{"compound": "Sr-Ni-In compound SrNi₄In₂", "space_group": "I4/mcm", "system": "(101) slab, 13.8 Å thick layer", "method": "r2SCAN", "surface formation energy [J/m²]": 1.18}
{"compound": "TaW2Mo", "space_group": "F-43m", "system": "(110) surface, 11.2 Å film", "method": "r²SCAN+SOC", "electronic DOS in a window of about ±0.2 eV centered on the Fermi energy [states/eV per atom]": 0.624}
{"compound": "Pd-Au compound Pd₃Au₄", "space_group": "Immm", "system": "(010) slab, 7.9 Å thick layer", "method": "r²SCAN+SOC", "remark": "doubtful: it includes the strain energy of another functional's geometry", "surface formation energy [J/m²]": 1.51}
{"compound": "cesium rubidium iodide CsRb₄I₅", "space_group": "Immm", "system": "Te-for-I substitution (Te_I) (site 1 of 3), substitution level 1/15", "method": "DSH", "calculated HOMO-LUMO energy gap ΔEHL [eV]": 3.264, "M_tot per cell [μ_B]": 1, "largest single-site spin moment (m_max) [μ_B]": 0.822}
{"compound": "titanium copper hydride Ti₂CuH₂", "space_group": "I4/mmm", "method": "PBEsol", "electronic DOS in a window of about ±0.4 eV centered on the Fermi energy [states/eV per atom]": 0.708}
{"compound": "Cu₂GeSeTe₂ (100) surface", "space_group": "Imm2", "system": "8.5 Å thick layer", "method": "HSE06", "remark": "doubtful: it includes the strain energy of another functional's geometry", "surface formation energy [J/m²]": 0.32}
{"compound": "Mg-Ti-Pd-Zn compound MgTi₂Pd₄Zn", "space_group": "R3̄m", "system": "neutral Pd vacancy (V_Pd) (8-fold site), 32-atom supercell", "method": "r2SCAN", "average outward relaxation of the first-neighbor shell around the defect [Å]": -0.061, "largest displacement of a host atom [Å]": 0.124}
{"compound": "BaCaAu2", "space_group": "Fm-3m", "system": "neutral Ca-on-Ba antisite, 32-atom cell", "method": "PBEsol", "electronic DOS in a window of about ±0.4 eV centered on the Fermi energy [states/eV per atom]": 0.627}
{"compound": "GaSF", "space_group": "Pnnm", "system": "ultrathin sheet, thickness of 2 layers", "method": "HISS", "E_vac − E_CBM [eV]": 4.38}
{"compound": "hafnium cobalt phosphide Hf₆CoP₂", "space_group": "P31m", "system": "Ta-for-Hf substitution (Ta_Hf) (14-fold site), substitution level 1/18", "method": "PET-OMAD-S (machine-learned potential)", "substitution energy E_sub [eV]": 0.14}
{"compound": "molybdenum tin selenide Mo₆SnSe₈", "space_group": "R3̄", "system": "neutral Mo vacancy (V_Mo), relative to the pure elements, supercell of 30 atoms", "method": "SevenNet-l3i5 (machine-learned potential)", "defect formation energy [eV]": 1.69}
{"compound": "Na₂AgAsS₄", "space_group": "Pmn2₁", "method": "HSE06", "calculated bandgap [eV]": 2.71}
{"compound": "alpha-potassium octahydrotriborate", "method": "ωB97X", "calculated widest gap in the density of states around EF [eV]": 12.22, "calculated HOMO-LUMO energy gap ΔEHL [eV]": 12.22}
{"compound": "CuAu-ordered copper indium sulfide", "system": "Cd-for-In substitution (Cd_In), substitution level 1/8", "method": "PET-OMAD-S (machine-learned potential)", "substitution energy E_sub [eV]": 0.19}
{"compound": "La-Au compound LaAu₄", "space_group": "I4/mmm", "method": "PET-OMat-S (machine-learned potential)", "lowest zone-center optical phonon frequency (negative if imaginary) [cm⁻¹]": 20.60}
{"compound": "InAl3As3Sb", "space_group": "P3m1", "system": "neutral Sb-on-As antisite (next to 4 Al), 32-atom cell, from the pure elements", "method": "PET-OMat-S (machine-learned potential)", "defect formation energy [eV]": 0.63}
{"compound": "Ta-Pd compound TaPd₃", "space_group": "P2₁/m", "system": "(100) slab, 9.5 Å thick layer", "method": "r²SCAN+SOC", "remark": "doubtful: it includes the strain energy of another functional's geometry", "surface formation energy [J/m²]": 1.97}
{"compound": "zirconium titanium nitride ZrTi₅N₆", "space_group": "P4/mmm", "system": "neutral N vacancy (V_N) (site 2 of 4), relative to the pure elements, supercell of 48 atoms", "method": "PET-OMAD-S (machine-learned potential)", "defect formation energy [eV]": 2.78}
{"compound": "MnAlSi", "space_group": "Pnma", "system": "(010) surface, 7.6 Å film", "method": "LDA", "remark": "doubtful: it includes the strain energy of another functional's geometry", "surface formation energy [J/m²]": 2.79}
{"compound": "Ti6VRh5", "space_group": "Cmmm", "system": "(010) surface, 12.9 Å film", "method": "MACE-MPA-0 (machine-learned potential)", "surface formation energy [J/m²]": 1.85}
{"compound": "Cu-Al-Sn compound Cu₁₄AlSn", "space_group": "Amm2", "method": "HSE06", "electronic DOS in a window of about ±0.4 eV centered on the Fermi energy [states/eV per atom]": 0.231}
{"compound": "Ag-Cu compound Ag₅Cu₃", "space_group": "R3̄m", "method": "PET-OMat-S (machine-learned potential)", "atomic volume [Å3/atom]": 15.7}
{"compound": "CoPt8", "space_group": "I4/mmm", "method": "vdW-DF2", "remark": "doubtful: it includes the strain energy of another functional's geometry", "E_form [eV atom⁻¹]": 0.18}
{"compound": "titanium aluminum carbide Ti₆Al₂C", "space_group": "Fm3̄m", "system": "(111) slab, 18.9 Å thick layer", "method": "HSE06", "electronic DOS in a window of about ±0.2 eV centered on the Fermi energy [states/eV per atom]": 0.359, "spin polarisation near the Fermi level [%]": -64.40, "largest single-site spin moment (m_max) [μ_B]": 0.720}